| formula | case | method | remark | result |
|---|---|---|---|---|
| the reaction Ta(CH2)* → Ta* + CH2* on Si-terminated TaSi2(10-12) | - | rev-vdW-DF2 | this method missed its lab check; the barrier may be too low, as DFT didn't follow the whole path | activation barrier from the adsorbed reactant 1.04 eV |
| amorphous La2Si2O7 network | reaction Si-O + H2O → Si-OH + H-O of one molecule with one Si-O bond, mean over 3 typical bonds | r2SCAN on r2SCAN+rVV10 geometries | the same calculation in r2SCAN+rVV10 missed its lab check on reaction energies; a learned potential made the glass; the search is unsure in glasses with a metal; at some sites the attacked bond doesn't fully break | reaction energy (from the free gas and the empty glass, negative if favourable) 0.54 eV |